Simulation summary

With r2SCAN, we obtain for InBa₂O₄ (001) (space group I4/mmm) (6.6 Å slab) an electron work function of 4.09 eV. With PBEsol, we obtain for NiRuSc₂ (110) (space group P4/mmm) (11.2 Å slab) an electron work function of 3.98 eV. Calculations on a vanadium-on-Nb substitution in a sheet of NbS₂ (1/12 substitution) with LDA (remark: doubtful) yield an electron work function of 5.52 eV. Calculations on the (100) surface of YAsO (space group Imm2) (9.8 Å film) with BLYP (remark: doubtful: the cell's symmetry or starting geometry may have kept it from a lower structure) yield an electron work function of 3.60 eV. With HSE06, we obtain for the (110) surface of Ca5ZnIn4 (space group P4/mmm) (5.3 Å film) (remark: doubtful: the cells may differ in a second way, such as a distortion that only some of them made, so their differences needn't come from the stated change) an electron work function of 3.03 eV. Calculations on Nb₃TaO₈ (001) (space group Immm) (3.5 Å slab) with r2SCAN yield an electron work function of 5.48 eV. Calculations on the (110) surface of CrMoAs2 (space group Pmc21) (14.5 Å film) with SCAN+rVV10 (remark: doubtful) yield an electron work function of 5.02 eV. With HSE06, we obtain for SnPd₆Mg₅ (001) (space group P2/m) (13.2 Å slab) an electron work function of 4.12 eV. With PBEsol, we obtain for Zn₃Ni₂Ti₂ (0001) (space group R-3m) (12.4 Å slab) an electron work function of 4.39 eV. Calculations on GaAuCa (100) (space group C2/m) (7.7 Å slab) with r2SCAN yield an electron work function of 2.87 eV. Calculations on the (010) surface of ScZr7 (space group Immm) (9.8 Å film) with HISS yield an electron work function of 3.42 eV. Calculations on the (11-20) surface of LuScO2 (space group R-3m) (8.6 Å film) with r2SCAN+rVV10 yield an electron work function of 2.70 eV. Calculations on Al₄Pd₅Mg (110) (space group P4/mmm) (4.3 Å slab) with HSE06 yield an electron work function of 4.57 eV. Calculations on TaHfC₂ (110) (space group P4/nmm) (9.0 Å slab) with r2SCAN+SOC yield an electron work function of 3.52 eV. With HSE06, we obtain for AgMgBa (001) (space group Pnma) (4.5 Å slab) an electron work function of 2.17 eV. With HISS, we obtain for the (11-20) surface of Hf6CN2 (space group P-31m) (8.3 Å film) an electron work function of 3.49 eV. Calculations on MoW₅ (110) (space group P4/mmm) (8.9 Å slab) with MS0 yield an electron work function of 4.86 eV. Calculations on Fe₂Sc₃Mg (101) (space group P4/mmm) (11.9 Å slab) with LDA (remark: doubtful) yield an electron work function of 3.65 eV. Calculations on the (10-11) surface of Ir2Rh (space group P-3m1) (11.0 Å film) with HSE06 yield an electron work function of 5.33 eV. With PBEsol, we obtain for Al₅Cu₂Ni₃ (100) (space group Cmmm) (6.1 Å slab) an electron work function of 4.72 eV. Calculations on Cr₅V (010) (space group Cmmm) (12.0 Å slab) with HSE06 yield an electron work function of 4.88 eV. With HSE06, we obtain for BiGd₂O₂ (100) (space group I4/mmm) (7.7 Å slab) (remark: doubtful) an electron work function of 3.12 eV. Calculations on a (100) film of WRh2Cu (about 8 Å thick ({110} on the underlying tetragonal axes), with Ag for the outermost Cu) with PBEsol yield an electron work function of 4.96 eV. Calculations on RhKF₆ (11-20) (space group R-3m) (7.5 Å slab) with BLYP yield an electron work function of 7.54 eV.